* Ga3AlPSb3 (P3m1), (11-20)-oriented surface, 4.2 Å film: HISS+SOC calculated bandgap 2.18 eV
* Na4La2TcReN8 (C2): EV93 electron effective mass 0.90 m0
* SnSi3CGe3 (Amm2), Bi-for-Si substitution (BiSi) (4-fold site), 1 in 12: AM05 N(E) within ~0.4 eV of EF 0.283 states/eV per atom
* Hg2Zn2SeTe3 (Pm), P-for-Se substitution (PSe) (site 1 of 2), 1 in 4: DFT (LDA) (remark: doubtful: it includes the strain energy of another functional's geometry) substitutional energy 0.92 eV
* Au2SnBi (Pmmn): DFT-r2SCAN N(E) within ~0.2 eV of EF 0.396 states/eV per atom
* In2AlPAs2 (P-3m1), neutral As-site vacancy (VAs), 24-atom cell: DFT-r2SCAN average outward breathing displacement of the defect's nearest neighbours 0.146 Å, largest atomic shift in the host crystal 0.231 Å
* Hf3S5Te (P31m), neutral Te antisite on the S site (TeS) (site 1 of 2), 27-atom cell, from the pure elements: r²SCAN+D3(BJ) ΔEf 1.52 eV
* Na3Ba3AsSb2 (P-62m): MS0 average volume per atom 33.9 Å^3/atom
* Ti2PBi (P63/mmc), (11-20)-oriented surface, 5.4 Å film: DFT-HSE06 calculated bandgap 0.00 eV
* YScAu2Ga2 (P-3m1): DFT-PBEsol C33 132.5 GPa, C44 46.23 GPa, Voigt-Reuss-Hill Poisson ratio ν_VRH 0.279, polycrystalline longitudinal sound velocity 4.302 km s⁻¹, vt (polycrystal) 2.381 km s⁻¹, elastic-constant Debye temperature TD 295.7 K
* Zr3Ti2S10 (C2/m): HSE06+D3(BJ) calculated bandgap 1.19 eV
* HfTa5N6 (P-3m1), C substituting for N (site 3 of 3), 1 in 24: DFT-HSE06 N(E) within ~0.4 eV of EF 0.239 states/eV per atom